compound  symmetry  system  measured  functional  result
Au2 Ca1 Cd1(110) surface  Fm-3m, no. 225  4.9 Å film  -  GGA-PBEsol  work function φ 3.34 eV
Cd3 S1 Se2(100) surface  I-4m2, no. 119  6.5 Å film  -  HSE06@PBE  theoretical energy band gap 2.31 eV
In4N2PAs  I-42m  neutral As-on-P antisite, 32-atom cell, from the pure elements  -  MACE-MPA-0+D3(BJ) (machine-learned potential)  formation energy E_f 0.17 eV
Lu1 Se2 Tl1  R-3m, no. 166  phosphorus replacing selenium, 7.14% P  -  r²SCAN  lattice parameter along the a axis 4.083 angstrom; unit cell dimension c 22.96 angstrom; ⟨dNN⟩ (dopant site, 3-fold coordination) 2.755 angstrom; relative change in mean atomic volume -1.356 %
VCoSi  F-43m  -  -  GGA-PBE  compression modulus 193 GPa
Fe(001) surface  Fm-3m, no. 225  8.5 Å film  Fe (phase not stated): mean surface energy 2.1 J/m² (generally measured just below melting point)  MEAM (force field)  surface energy per unit area 2.35 J m-2
Ta2O5  Pmmn  (010) surface, 13.0 Å film  -  GGA-PBEsol  average distance from each atom to its closest neighbor 1.924 angstrom; vertical distance between the film's topmost and bottommost nuclei 10.99 angstrom; minimum atomic pair distance r_min 1.880 angstrom
SiGe  P-6m2  (0001) surface, 12.9 Å film, hydrogen-capped  -  SCAN  valence band maximum below the vacuum level 4.57 eV